DFT results

With RPBE//rev-vdW-DF2, we obtain for the reaction CH3NCH* → CH3NC* + H* on Ru/Si-terminated CsCl-type RuSi(110) a forward activation barrier from the adsorbed reactant of 1.16 eV.
With r2SCAN-D4//ωB97X-D3(BJ), we obtain for gaseous Ru(PhEt)(chd) (name: (1,3-cyclohexadiene)(ethylbenzene)ruthenium) (remark: not checked against measurements) an ionisation energy (vertical) of 6.68 eV and an adiabatic ionization energy of 6.10 eV.
Calculations on interstitial Na in wurtzite CdS (P63mc) (in the growth that favours it most, with chemical potentials relative to the elements of -1.24 eV for Na) with r2SCAN+rVV10 with HSE06 band edges + a hydrogenic model with r2SCAN's band mass (remark: a lower state may be missing; not checked against measurements) yield a defect formation energy of the 0 charge state for EF at the valence band edge of 0.90 eV.
With rev-vdW-DF2 with HSE06 band edges, we obtain for Cl on the Sb site in AlSb (chemical potentials referenced to the elemental phases) (remark: not checked against measurements) a defect formation energy E^f for a mid-gap Fermi level of 0.31 eV and a stable charge state q at midgap EF of 0.00 e.
Calculations on an O atom (bonded to 2 Si at 1.63 to 1.65 Å with an angle of 150°; 1.7 Å from the defect's centre; 0.1 Å into the amorphous SiO2 from the Si/SiO2 interface at the channel's lower face) at a Si dangling bond (backed by two Si and one O) (charge 0; spin moment 1 μB; 0.5 Å into the Si from the Si/SiO2 interface at the channel's lower face) in a stack of Al2O3/SiO2 on Si(001) with PBEsol ΔSCF on HSE06 geometries (remark: atoms' shifts narrowly missed their lab check; one small model of the interface; the mean of any spin-split line) yield a ΔBE of O 1s (reference: mean line inside the a-SiO2 on top of the channel, defect absent) of -1.37 eV.
Calculations on IrO2 (No. 136) with r2SCAN + SOC + Boltzmann transport (remark: the same calculation in r2SCAN missed its lab check) yield an a-axis phonon-limited resistivity at 673 K of 38.6 micro-ohm cm, a ρc(673 K), phonon-limited of 61.7 micro-ohm cm and a ρph,avg at 673 K (average over directions) of 44.1 micro-ohm cm.
Calculations on an ordered monolayer of the thiol C4H10S (R-SH → RS* + ½ H2, R = butyl) on bare (111)-oriented iridium surface (1-molecule cell, 3.93 molecules/nm²) with optB88-vdW on rev-vdW-DF2 geometries (remark: not checked against measurements; a thicker slab probably binds a little more strongly) yield a grafting energy per molecule from the vapour onto the ungrafted surface (favourable when negative) of -2.07 eV.
With r2SCAN+rVV10, we obtain for rock salt Al0.75Sc0.25N with Lu on 12.5% of the cation sites (stress-free, one quasi-random Al30Sc12Lu6N48 cell) (remark: this method missed its lab check) a total energy difference with respect to the wurtzite phase of 143.7 meV per formula unit.
Calculations on a wurtzite-phase Al0.86Sc0.14N(0001) layer between two molybdenum (111) contacts held at the same potential (t = 8 cation layers, ordered zigzag chains of minority cations, bcc Mo strained to film, monodomain, abrupt interfaces) with r2SCAN+rVV10 (remark: not checked against measurements; the electrode is strained by up to 5.8%) yield an Ez in the film (+z along the out-of-plane polarization) of -1.4 MV/cm.
With r²SCAN, we obtain for a Zn atom (bonded to 5 O; 3.34 Å from the defect) at interstitial H (charge -1; as a hydroxyl; nearest metals Ga at 2.5 Å, Ga at 2.6 Å, Ga at 2.9 Å, Ga at 3.0 Å and Zn at 3.2 Å) in a-In–Ga–Zn–O with cation ratio In:Ga:Zn = 1:2:1 (remark: such values missed their lab check; a learned potential made the glass; metals trap two of the electrons, and in HSE06 such forms are almost never as stable as charge +1) a ⁶⁷Zn NQCC (C_Q) of 16.7 MHz and a η (EFG) of 0.76.
Calculations on the reaction 1/2 [RuF5]2(g) + 5 Al(CH3)3(g) → Ru(s) + 5 Al(CH3)2F(g) + 5 CH3(g) with r2SCAN+rVV10//rev-vdW-DF2 (remark: this method missed its lab check, putting depositions too far uphill) yield an E_elec(products) − E_elec(reactants) of -2.09 eV, a Gibbs free energy of reaction at 200 °C and 1 bar partial pressure of each gas of -5.72 eV, a Gibbs free energy of reaction at 300 °C and 1 bar partial pressure of each gas of -6.38 eV and a Gibbs free energy of reaction at 400 °C and 1 bar partial pressure of each gas of -7.04 eV.
Calculations on the initial uptake of (1-ethyl-1,4-cyclohexadiene)(ethylbenzene)ruthenium with no inhibitor on Cu2O(100) representing native copper oxide (bridging OH density 5.6 nm⁻²) versus a-SiO2 (OH density 4.1 nm⁻²) (gas-phase precursor at a pressure of 10 Pa) with transition-state theory on HSE06-D3(BJ)//r2SCAN+rVV10 (no better than guessing on published processes) (remark: r2SCAN+rVV10 missed its lab check on sticking probabilities; first steps on ideal surfaces, not a film's selectivity; one patch of a glass that a learned potential made; the limits are for a further step that takes 1 s or no time; the reference surface relaxed to a lower form; the slab has a lower form; this approach missed its lab check on selectivity; uptake on SiO2 is rough; uptake on oxidised Cu may be too low) yield a lower limit of log10 of the uptake rate on oxidized Cu over that on SiO2 at 150 °C of -17.6, a lower limit of log10 of the uptake rate on oxidized Cu over that on SiO2 at 250 °C of -17.8, a lower limit of log10 of the uptake rate on oxidized Cu over that on SiO2 at 350 °C of -15.5, an upper limit of log10 of the uptake rate on oxidized Cu over that on SiO2 at 150 °C of 5.1, an upper limit of log10 of the uptake rate on oxidized Cu over that on SiO2 at 250 °C of -2.6 and an upper limit of log10 of the uptake rate on oxidized Cu over that on SiO2 at 350 °C of -1.0.
Calculations on HCl adsorbed on bare Mo(110) (coverage 0.89 per nm², reacted: split into Cl (on Mo) and H (on Mo), 1 Cl-H bond opened) with rev-vdW-DF2 (remark: the same calculation in r2SCAN+rVV10 missed its lab check; other products may be lower) yield a reactive adsorption energy relative to the gas-phase molecule (negative = exothermic) of -2.85 eV.
With r2SCAN-D4/SMD//B3LYP-D4, we obtain for the aqueous-phase reaction between SiHF(GeH3)2 and H2O forming SiF(OH)(GeH3)2 and H2 (purely implicit solvation in pure water, undissociated molecules at 1 M) (remark: checked against only a few measurements) a change in Gibbs energy on reaction at 25 °C of -81.7 kJ/mol.
Calculations on an Al atom (bonded to C, and to 2 O of the surface) of intact adsorbed AlMe on hydroxyl-terminated α-Al2O3(0001) at a bridging OH coverage of 15.3 nm⁻² (coverage = 0.73/nm2) with r2SCAN ΔSCF on r2SCAN+rVV10 geometries (remark: not checked against measurements; at best metastable, as a reacted form is lower; a bond of the surface opens) yield a core-level Al 2p3/2 binding-energy shift (relative to Al bonded to C in gaseous AlMe) of -4.77 eV, an initial-state part of the Al 2p3/2 shift (relative to Al bonded to C in gaseous AlMe) of -2.63 eV and a final-state (screening) part of the Al 2p3/2 shift (relative to Al bonded to C in gaseous AlMe) of -2.14 eV.
Calculations on the gas-phase reaction PdCp(allyl) + H2O → PdCp(OH) + propene with CCSD(T)//PBE0-D3(BJ) (remark: not checked against measurements; the saddle lies below the separated products; the products need a change of spin; the barrier from the reactants' complex may be much higher) yield a one-step activation enthalpy at 298 K relative to the separated reactants of 114.9 kJ/mol.
Calculations on the gas-phase dissociation ZrCl3(NHMe)⁺ → ZrCl3 + NHMe⁺ (rearranged) with ωB97M-V//ωB97X-D3(BJ) (remark: not checked against measurements) yield an energy change on dissociation at 0 K of 0.93 eV.
With rev-vdW-DF2, we obtain for bilayer H-WSTe (top, S-W-Te upward)/WSe2 (bottom) with stacking order AbA CbC (bottom-up stacking notation, uppercase anions, strained into a commensurate 1×1 cell) (remark: not checked against measurements) a VBM energy with the top-side vacuum level set to zero of -3.859 eV and a conduction band edge with respect to the vacuum level above the slab of -3.268 eV.
Calculations on the band of the antisymmetric Hf-Cl stretch of Cl bonded to Hf (2 modes per cell) at the reacting site after the step HfCl4 → HfCl3* + Cl* on Al(111) with no preadsorbed species (lateral cell size 1.1 nm²) with rev-vdW-DF2 (remark: not checked against measurements; the product may have lower forms) yield an out-of-plane IR intensity per cell of 0.9 km/mol.
Calculations on the band of the bend of SiH bonded to Ge and two Si (the lower in wavenumber of 2 such; one mode per cell) at the reacting site before the step H* + Cl* → HCl(g) (at the two atoms of one dimer (Si-H and Ge-Cl)) on (2×1)-reconstructed Si(001) with all other surface sites left bare (lateral cell size 2.4 nm²) with GGA-PBEsol (remark: not checked against measurements) yield an out-of-plane IR intensity per cell of 0.0 km/mol.
Calculations on Cr on the Hf site in monoclinic HfO2 (charge -2, spin 2, about C1 symmetry, nucleus: O with 3 Hf at 2.05 to 2.17 Å, 2.76 Å from the atom with the most spin) with r2SCAN on HSE06 geometries (remark: in a test radical the isotropic part was over 25% off the all-electron value) yield a ¹⁷O A_iso of -4.85 MHz and an A_dip(¹⁷O) (A∥ = A_iso + 2A_dip) of -0.99 MHz.
With HSE06 ΔSCF on r2SCAN+rVV10 geometries, we obtain for an N atom (in C4H12NSi; bonded to 2 C and Si, and to Al of the surface) of reacted SiMe2(NMe2)2 (split into C4H12NSi (on Al and N) and C2H6N (on Al)) on bare AlN(10-10) (coverage 1.08 per nm²) (remark: not checked against measurements; other products may be lower) a N 1s CLS (ref.: N bonded to 2 C and 1 Si in BDMADMS gas) of 0.95 eV.
Calculations on 4H-SiC (P63mc) with a substitutional N concentration of 1.3×10²¹/cm³ (2.78% of Si lattice sites) (ordered neutral k-site dopants, 4 C neighbors, undoped-host lattice (r2SCAN), site sym. m, w/o SOC) with r²SCAN (remark: not checked against measurements; another form is close in energy, and other methods may prefer it; the valence band edge is ill-defined) yield a calculated mean energy of the lowest minority-spin impurity band in the gap (above the valence band edge) of 0.26 eV, a calculated bottom of the lowest minority-spin impurity band in the gap (above the valence band edge) of -0.20 eV, a calculated top of the lowest minority-spin impurity band in the gap (above the valence band edge) of 0.62 eV, a filling fraction of the lowest-lying minority-spin impurity band within the gap of 100 %, a share on N of the lowest minority-spin impurity band in the gap of 19 % and a contribution of the neighbors of N to the lowest minority-spin impurity band in the gap of 27 %.
Calculations on thermal ALD of CoSi2 on Si-terminated CoSi2(111) from Co(iPr-amd)2, then SiCl4, then H2 (doses: 10 Pa for 2 s then 100 Pa for 10 s then 100 Pa for 10 s, with 5 s purges, iPr-amd: N,N'-diisopropylacetamidinate) with a mean-field microkinetic model on rev-vdW-DF2 (worse than guessing on published processes) (remark: this model missed its lab check; growth from the precursor alone may be false; the precursor already loosens a ligand as it lands; the model has no sink for the precursor's carbon, so any that stays limits growth; saturation is unsure, as dense layers rebuild the surface; self-limited growth, off the film's composition, with solid C favoured; growth that counts as self-limited may still rise with the dose) yield a net growth per cycle (GPC) of Co at 300 °C of 4.8 atoms/nm² and a net growth per cycle (GPC) of Si at 300 °C of 0.00 atoms/nm².
With r2SCAN+rVV10//rev-vdW-DF2, we obtain for the CH3OH* fragmentation step giving CH3* + OH* on an Al3Sc(111) slab with an Al/Sc mixed termination (remark: not checked against measurements) a reaction energy with each species adsorbed separately of -1.64 eV.
Calculations on the gas-phase dissociative ionization e⁻ + SiCl2(CO) → SiCl2⁺ + CO + 2 e⁻ with B2GP-PLYP-D3(BJ)//ωB97X-D3(BJ) (remark: not checked against measurements) yield an Eth (thermochemical, 0 K) of 9.57 eV.
Calculations on Se_ad on the S-terminated surface of free-standing monolayer WSSe (Janus 2H) with HSE (remark: such values missed their lab check) yield a (+/0) thermodynamic transition level above the valence band edge of -0.24 eV, a (+/0) thermodynamic transition level below the conduction band edge of 2.47 eV, an ε(+1/0) vs. vacuum of -6.05 eV, a (0/-) thermodynamic transition level above the valence band edge of 2.54 eV, a (0/-) thermodynamic transition level below the conduction band edge of -0.30 eV and an ε(0/-1) vs. vacuum of -3.28 eV.
With r2SCAN with half a core hole, we obtain for an O atom (neighbours Ga at 1.89 Å (which has 4 O), Ga at 1.91 Å (4 O), Zn at 2.06 Å (5 O), Zn at 2.11 Å (4 O)) in amorphous In-Ga-Zn oxide (In:Ga:Zn = 1:3:6) (defect-free, quenched sample 1, 1 eV broadening, energy scale calibrated to ZnO's measured peak) (remark: such values missed their lab check; a learned potential made the glass) an O K-edge XANES onset energy at σ = 0.25 Mb of 533.34 eV, a centroid energy of the O K-edge absorption spectrum between 528 and 548 eV of 538.97 eV and an O K-edge absorption peak energy (single peak) of 538.0 eV.
With scalar-relativistic r2SCAN, we obtain for a pair of neutral Si atoms in vacuum (spin-polarized (unrestricted), lowest state found) (remark: spin-contaminated, so the true ground state's may differ) an excess of α over β electrons at an interatomic distance of 0.125 Å of 0.00, an excess of α over β electrons at an interatomic distance of 0.3 Å of 2, an excess of α over β electrons at an interatomic distance of 0.35 Å of 2 and an excess of α over β electrons at an interatomic distance of 0.5 Å of 0.00.
With DD-PBE0, we obtain for Cl_i defect in amorphous In-Zn oxide, cation ratio In:Zn = 1:3 (averaged over sites, Fermi level at EC, chemical potential from ½Cl2) (remark: a learned potential made the glass; not checked against measurements) a defect formation energy E^f[X^q] for q = -1 of -0.52 eV.
With r2SCAN+rVV10//rev-vdW-DF2, we obtain for the elementary step RhH(CO)2* + * → RhH(CO)* + CO* on Rh(111) (remark: the same calculation in rev-vdW-DF2 missed its lab check; the slab's lower magnetic state isn't used) a forward activation barrier from the adsorbed reactant of 0.31 eV.
Calculations on the reaction HfCl4 → HfCl3* + Cl* on bare TiSi2 (C54) (001) (10 Pa gas pressure, 1.57 nm² cell) with transition-state theory on r2SCAN+rVV10 (remark: this method missed its lab check on sticking probabilities; an unconfirmed saddle; other bonds change too; the product is barely a minimum; the saddle may be that of another motion; the slab has a lower form; with estimated vibrations) yield a decadic logarithm of the reverse reaction rate constant, k in s⁻¹, at 250 °C of 12.6.